Computed values

Formula, Symmetry, System, Theory, Remark, Isotropic HFCC of ²⁹Si [MHz], ²⁹Si anisotropic HFCC A_aniso (A∥ = A_iso + 2A_aniso) [MHz]
4H-SiC, -, "boron–magnesium complex (B_C–Mg_Si), 4H polytype, charge -2, spin 1/2, on the quasi-cubic site of C and the quasi-cubic site of Si, about C3v symmetry, nucleus: Si with 4 C at 1.89 to 1.91 Å, 2.89 Å from the atom with the most spin", DD-PBE0 on HSE06 geometries, the isotropic part lacks core polarization, -21.1, -0.26
diamond cubic Si, No. 227, "gallium–chromium complex (Ga_Si–Cr_i), charge 0, spin 5/2, about C3v symmetry, nucleus: Si with 4 Si at 2.32 to 2.42 Å and 1 Cr at 2.50 Å, 2.5 Å from the atom with the most spin, mean of 3 alike", PBEsol on HSE06 geometries, the isotropic part lacks core polarization, 5.30, 1.06